Simulation summary

Mo11Cr5 (Pm) by DFT (r2SCAN) -> smallest chromium–chromium separation d$_{min}$ 2.65 Å, nearest-neighbour Mo–Cr distance 2.66 Å
MgHf$_{2}$Rh$_{2}$ (#127) by DFT (r2SCAN) -> average Bader charge of Mg 1.45 e, average Bader charge of Hf 1.50 e, average Bader charge of Rh -2.22 e
SrAg$_{2}$Ga$_{3}$ (#63) by DFT (r2SCAN) -> 4d orbital population per Ag atom (occupied states) 9.7, occupied Ag 4d band center relative to the Fermi level -5.55 eV, 4s orbital population per Ga atom (occupied states) 1.3, occupied Ga 4s band center relative to the Fermi level -6.68 eV, 4p orbital population per Ga atom (occupied states) 2.5, occupied Ga 4p band center relative to the Fermi level -3.10 eV
KBa$_{2}$PaS$_{5}$ (#71) by r²SCAN+rVV10 -> E above hull 60 meV atom⁻¹, cohesive energy of the solid 5.13 eV/atom, ρ 4.04 g/cm3, DFT+SOC formation energy -2.068 eV/atom